Task: estimate the r2SCAN meta-GGA result for NiRuTe₄ (space group P2₁/c).
Answer: mean net atomic charge of Ni from Bader analysis 0.30 e, mean net atomic charge of Ru from Bader analysis -0.04 e and mean net atomic charge of Te from Bader analysis -0.07 e

Task: estimate the r2SCAN meta-GGA result for NdCo₁₂B₆ (space group R3̄m).
Answer: mean net atomic charge of Nd from Bader analysis 1.70 e, mean net atomic charge of Co from Bader analysis 0.05 e and mean net atomic charge of B from Bader analysis -0.39 e

Task: estimate the r2SCAN meta-GGA result for barium selenate (BaSeO₄) (space group I4₁/a).
Answer: mean net atomic charge of Ba from Bader analysis 1.72 e, mean net atomic charge of Se from Bader analysis 2.99 e and mean net atomic charge of O from Bader analysis -1.18 e

Task: estimate the r2SCAN+U result for Ba2CaCoV2F14 (space group C2/c).
Answer: mean net atomic charge of Ba from Bader analysis 1.77 e, mean net atomic charge of Ca from Bader analysis 1.70 e, mean net atomic charge of Co from Bader analysis 1.56 e, mean net atomic charge of V from Bader analysis 2.10 e and mean net atomic charge of F from Bader analysis -0.79 e

Q: What does r2SCAN meta-GGA give for RbKF₂ (space group R3̄m)?
A: The mean net atomic charge of Rb from Bader analysis is 0.88 e, the mean net atomic charge of K from Bader analysis is 0.88 e and the mean net atomic charge of F from Bader analysis is -0.88 e.

Task: estimate the r2SCAN meta-GGA result for La2PdPt3In2 (space group P3m1).
Answer: mean net atomic charge of La from Bader analysis 1.61 e, mean net atomic charge of Pd from Bader analysis -0.70 e, mean net atomic charge of Pt from Bader analysis -1.18 e and mean net atomic charge of In from Bader analysis 0.52 e

Task: estimate the r2SCAN+rVV10 result for C₄H₆CdClN₃O₃S (space group P1̄).
Answer: mean net atomic charge of Cl from Bader analysis -0.67 e

Task: estimate the r2SCAN meta-GGA result for CaIr₂GaGe (space group P4/nmm).
Answer: mean net atomic charge of Ca from Bader analysis 1.45 e, mean net atomic charge of Ir from Bader analysis -1.15 e, mean net atomic charge of Ga from Bader analysis 0.52 e and mean net atomic charge of Ge from Bader analysis 0.33 e

Task: estimate the r2SCAN+rVV10 result for C₈H₁₂CuN₆O₄ (space group P1̄).
Answer: mean net atomic charge of Cu from Bader analysis 1.14 e, mean net atomic charge of C from Bader analysis 0.55 e, mean net atomic charge of O from Bader analysis -0.62 e, mean net atomic charge of N from Bader analysis -0.71 e and mean net atomic charge of H from Bader analysis 0.10 e

Q: What does r2SCAN+rVV10 give for Cs₂SiP₂ (space group Ibam)?
A: The mean net atomic charge of Cs from Bader analysis is 0.74 e, the mean net atomic charge of Si from Bader analysis is 1.92 e and the mean net atomic charge of P from Bader analysis is -1.70 e.

Task: estimate the r2SCAN+rVV10 result for Ca₃Cu (space group Cmcm).
Answer: mean net atomic charge of Ca from Bader analysis 1.04 e and mean net atomic charge of Cu from Bader analysis -3.11 e

Task: estimate the r2SCAN meta-GGA result for ScZr₃Mn₈ (space group Cm).
Answer: mean net atomic charge of Sc from Bader analysis 1.44 e, mean net atomic charge of Zr from Bader analysis 1.14 e and mean net atomic charge of Mn from Bader analysis -0.61 e

Task: estimate the r2SCAN meta-GGA result for V₄Mn₃Ga (space group Pmmm).
Answer: mean net atomic charge of V from Bader analysis 0.62 e, mean net atomic charge of Mn from Bader analysis -0.53 e and mean net atomic charge of Ga from Bader analysis -0.89 e

Task: estimate the r2SCAN meta-GGA result for Pd₂Au₃In₂ (space group C2/m).
Answer: mean net atomic charge of Pd from Bader analysis -0.26 e, mean net atomic charge of Au from Bader analysis -0.38 e and mean net atomic charge of In from Bader analysis 0.83 e

Task: estimate the r2SCAN meta-GGA result for Sc₂CoAuGa₄ (space group Amm2).
Answer: mean net atomic charge of Sc from Bader analysis 1.57 e, mean net atomic charge of Co from Bader analysis -0.83 e, mean net atomic charge of Au from Bader analysis -1.56 e and mean net atomic charge of Ga from Bader analysis -0.19 e

Task: estimate the r2SCAN meta-GGA result for La₈AgIn₂ (space group Immm).
Answer: mean net atomic charge of La from Bader analysis 0.65 e, mean net atomic charge of Ag from Bader analysis -1.74 e and mean net atomic charge of In from Bader analysis -1.73 e

Task: estimate the r2SCAN+rVV10 result for BaSnSe2F (space group P4/nmm).
Answer: mean net atomic charge of Ba from Bader analysis 1.57 e, mean net atomic charge of Sn from Bader analysis 1.09 e, mean net atomic charge of Se from Bader analysis -0.91 e and mean net atomic charge of F from Bader analysis -0.85 e

Q: What does r2SCAN meta-GGA give for NiP4 (space group P21/c)?
A: The mean net atomic charge of Ni from Bader analysis is 0.27 e and the mean net atomic charge of P from Bader analysis is -0.07 e.

Task: estimate the r2SCAN meta-GGA result for Y₂Ag (space group Cmcm).
Answer: mean net atomic charge of Ag from Bader analysis -1.83 e

Task: estimate the r2SCAN meta-GGA result for ScPd₄ (space group Imma).
Answer: mean net atomic charge of Sc from Bader analysis 1.68 e and mean net atomic charge of Pd from Bader analysis -0.42 e

Q: What does r2SCAN+rVV10 give for Tl2YAcS4 (space group P2/m)?
A: The mean net atomic charge of Tl from Bader analysis is 0.60 e, the mean net atomic charge of Y from Bader analysis is 2.03 e, the mean net atomic charge of Ac from Bader analysis is 2.04 e and the mean net atomic charge of S from Bader analysis is -1.32 e.

Task: estimate the r2SCAN meta-GGA result for Y₅Sc₃ (space group Cmmm).
Answer: mean net atomic charge of Y from Bader analysis 0.34 e and mean net atomic charge of Sc from Bader analysis -0.57 e

Task: estimate the r2SCAN meta-GGA result for Ti₂TaCo₃ (space group Imma).
Answer: mean net atomic charge of Ti from Bader analysis 1.34 e, mean net atomic charge of Ta from Bader analysis 0.76 e and mean net atomic charge of Co from Bader analysis -1.15 e

Task: estimate the r2SCAN meta-GGA result for CsK2MgF5 (space group Immm).
Answer: mean net atomic charge of Cs from Bader analysis 0.90 e, mean net atomic charge of K from Bader analysis 0.88 e, mean net atomic charge of Mg from Bader analysis 1.79 e and mean net atomic charge of F from Bader analysis -0.89 e